Within DFT-r2SCAN, GeNa₂O₆Te (P-31c) is found to have a mean Na on-site force constant of 62 N/m, a mean Ge on-site force constant of 448 N/m, a mean Te on-site force constant of 750 N/m and a mean O on-site force constant of 251 N/m.
Within DFT-r2SCAN, Sr5Au2O8 (I4/mmm) is found to have a ΔH_f of -2.20 eV atom⁻¹.
Within r2SCAN+SOC, holes in YN (P63/mmc) is found to have a Seebeck coefficient α for a doping density of 1e+18/cm³ at 600 K of 522 μV/K, a Seebeck coefficient α for a doping density of 1e+19/cm³ at 600 K of 327 μV/K, a Seebeck coefficient α for a doping density of 1e+20/cm³ at 600 K of 155 μV/K and a Seebeck coefficient α for a doping density of 1e+21/cm³ at 600 K of 75 μV/K.
L12 Ni₃Sn was studied in DFT-r2SCAN, where its vibrational free energy F_vib at T = 50 K equals 33 meV atom⁻¹, its vibrational free energy F_vib at T = 100 K equals 30 meV atom⁻¹, its vibrational free energy F_vib at T = 200 K equals 14 meV atom⁻¹, its vibrational free energy F_vib at T = 298 K equals -14 meV atom⁻¹, its vibrational free energy F_vib at T = 600 K equals -140 meV atom⁻¹ and its vibrational free energy F_vib at T = 1000 K equals -366 meV atom⁻¹.